Within PBEsol, a neutral S vacancy (VS) in O2 Pu2 S1 (P3̄m1, #164) (30-atom supercell, elemental reference states) is found to have an energy of formation of 4.1 eV.
A (112̄0)-oriented surface of Al2 Ni1 Sr1 (R3m, #160) (thickness t = 10.5 Å) was studied in r²SCAN+rVV10 (remark: doubtful), where its average DOS within approximately ±0.2 eV of the Fermi level equals 0.556 states/eV per atom.